First-principles data

We ran mBEEF on LaTiSi (space group P4/nmm, no. 129) and found that its volume is 22.4 Å³/atom.
We ran PET-OMat-S (machine-learned potential) on Ir2CdAl (space group P4/mmm) and found that its E_f is -0.39 eV per atom.